Simulation summary

[r2SCAN+U] Fe2O3 (R-3): bulk modulus B = 172 GPa; vs experiment: Fe2O3 (hematite, R-3c): bulk modulus 202.7 GPa (polycrystal, 298 K, isothermal, ultrasonic interferometry)
[r2SCAN+U] MoO6Sc3 (#206): bulk modulus B = 187 GPa
[hybrid DFT (HSE06)] B3CaLaN6Th (#2): theoretical VBM–CBM gap = 3.3 eV
[DFT (r2SCAN)] Ca2VO4F (C2/c): net spin moment = 0.0 μB/atom
[DFT (r2SCAN)] GaN5SiTi2 (#14): E_form = -1.3 eV per atom
[r2SCAN+rVV10] Cr2S5Sn2 (#7): crystal density = 4.58 g/cm³, energy relative to competing phases = 40 meV/atom, cohesive energy of the solid = 4.09 eV per atom
[DFT (r2SCAN)] N4SrV4 (#87): net spin moment = 0.0 μB/atom
[r2SCAN+rVV10] Ga2PtS6Si (#166): crystal density = 4.72 g/cm³, energy relative to competing phases = 235 meV/atom, cohesive energy of the solid = 4.05 eV per atom, DOS(EF) = 0.11 per eV per atom
[DFT (r2SCAN)] Ga4Mn2Mo3Ru6Sc (#166): volume per atom = 14 Å3/atom
[DFT (r2SCAN)] LaPd6Si3 (#176): volume per atom = 17 Å3/atom
[DFT (r2SCAN)] BGaO5Si (#15): net spin moment = 0.0 μB/atom
[r2SCAN+rVV10] (001)-oriented α-HfSe3Sr surface: surface energy per unit area = 0.7 J m⁻²
[r2SCAN+U] Cr2GaNaO4 (#160) (remark: the magnetic order is undecided): net spin moment = 0.0 μB/atom
[r2SCAN+rVV10] AsCo3P (#160): crystal density = 7.84 g/cm³, energy relative to competing phases = 35 meV/atom, cohesive energy of the solid = 4.65 eV per atom, DOS(EF) = 0.48 per eV per atom
[DFT (r2SCAN)] La2O5Zr (#55), spin-unpolarized: E_form = -3.7 eV per atom
[r2SCAN+rVV10] HfMoSnTe6 (#1): E_form = -0.4 eV per atom